RbLi₆BiO₆ (R3̄m) by DFT-PBE → volumetric mass density 4.566 g/cm³, mean distance to the closest neighbouring atom 2.078 Å, unit-cell parameter a 8.565 Å, c-axis lattice parameter 7.421 Å, average of the 24 shortest interatomic distances from the Rb site 3.101 Å